First-principles data

Crystal, Space group, Theory, Volume [Å³ per atom]
V6N2O, P-31m, r²SCAN, 10
spinel zinc gallate, Fd-3m, SevenNet-0+D3(BJ) (machine-learned potential), 11
Ru6NbTi, P4/mmm, r2SCAN+SOC, 14
Pt2HfMgSr, I-4m2, r²SCAN, 22